DFT results

Formula & Space group & Method & Result & experiment \\
\hline
wurtzite HgSe & P63mc & DFT (r2SCAN) & mass per unit volume 7.845 g/cm3; mean nearest-neighbor separation 2.676 Å; a 4.372 Å; unit cell dimension c 7.151 Å; average distance d$_{avg}$ from Hg to the 4 nearest atoms 2.679 Å & HgSe (tiemannite, F-43m): density = 8.39 g/cm³ \\
tetragonal AuO & P4$_2$/mmc & DFT (r2SCAN) & mass per unit volume 11.71 g/cm3; mean nearest-neighbor separation 2.147 Å; a 3.362 Å; unit cell dimension c 5.346 Å; avg. NN distance at the Au site (4 neighbors) 2.147 Å & - \\
orthorhombic ZnCd$_2$Se$_3$ & Cmc2$_1$ & DFT (r2SCAN) & mass per unit volume 5.466 g/cm3; mean nearest-neighbor separation 2.553 Å; a 4.203 Å; lattice constant b 22.09 Å; unit cell dimension c 6.900 Å; avg. NN distance at the Se site (4 neighbors) 2.591 Å & - \\
orthorhombic ordered BaMgAl$_{0.5}$Ga$_{2.5}$ & C222 & DFT (r2SCAN) & mass per unit volume 4.883 g/cm3; mean nearest-neighbor separation 2.850 Å; a 6.422 Å; lattice constant b 11.52 Å; unit cell dimension c 6.426 Å; average distance d$_{avg}$ from Ga to the 4 nearest atoms 2.732 Å & - \\
cubic ordered Sr$_{0.5}$Ca$_{0.5}$Cd & Fm$\bar{3}$m & DFT (r2SCAN) & mass per unit volume 4.808 g/cm3; mean nearest-neighbor separation 3.407 Å; a 7.868 Å; avg. NN distance at the Cd site (8 neighbors) 3.407 Å & - \\
monoclinic YNa$_2$AsO$_4$ & P2/m & DFT (r2SCAN) & mass per unit volume 4.396 g/cm3; mean nearest-neighbor separation 2.276 Å; a 5.694 Å; lattice constant b 3.321 Å; unit cell dimension c 5.786 Å; lattice parameter β (conventional cell) 109.0 deg & - \\
tetragonal MoBaSe$_4$ & I4$_1$/a & DFT (r2SCAN) & mass per unit volume 4.680 g/cm3; mean nearest-neighbor separation 2.490 Å; a 6.742 Å; unit cell dimension c 17.15 Å; d$_{avg}$ (Se site to first-shell neighbours) 2.316 Å & - \\
Hg6S5Se & C222 & DFT (r2SCAN) & mass per unit volume 7.506 g/cm3; mean nearest-neighbor separation 2.573 Å; a 5.972 Å; lattice constant b 17.90 Å; unit cell dimension c 5.972 Å; avg. NN distance at the Hg site (4 neighbors) 2.586 Å & - \\